Q: What does rev-vdW-DF2 give for the (10-10) Ag5 Al1 surface (P-3m1) (t_film = 10.0 Å)?
A: The DOS within ~0.2 eV of EF is 0.285 states/eV per atom.

Task: estimate the DFT (LDA) result for Nb1 S5 V1 (P2_1/m) (remark: doubtful: it includes the strain energy of another functional's geometry).
Answer: formation energy per atom -1.11 eV atom⁻¹

Task: estimate the r2SCAN+rVV10 result for Ni substituting for Zn in CoPtZn2 (P4/mmm) (1 in 16).
Answer: DOS within ~0.4 eV of EF 0.332 states/eV per atom, spin polarisation near the Fermi level -26.37 %, total spin magnetic moment of the cell 13.06 μ_B and maximum spin magnetic moment on a single atom 1.743 μ_B

Task: estimate the DFT-PBEsol result for As1 Bi1 Na6 (P-6m2).
Answer: lowest zone-centre optic mode frequency (negative when imaginary) 44.92 cm-1